Simulation summary

1. aqueous species WO2(C2H2O3)(OH)⁻, distorted square pyramidal, singlet, ligand bound by 1 alcohol O and 1 carboxyl O; ligand, in any protonation state: glycolate: B3LYP-D4/C-PCM with no outer waters internuclear distance between the most positively charged H and the O bonded to it 0.970 angstrom, zero-point vibrational energy (ZPVE) 168.2 kJ mol⁻¹, ligancy of W 5
2. [Sc(C6H6O7)(H2O)4]⁺(aq), distorted pentagonal bipyramidal, singlet, ligand bound by 1 alcohol OH and 2 carboxyl O, protonated at carboxyl O and coordinated alcohol O; ligand, in any protonation state: citrate: B3LYP-D4/C-PCM with no outer waters internuclear distance between the most positively charged H and the O bonded to it 0.971 angstrom, zero-point vibrational energy (ZPVE) 602.1 kJ mol⁻¹, ligancy of Sc 7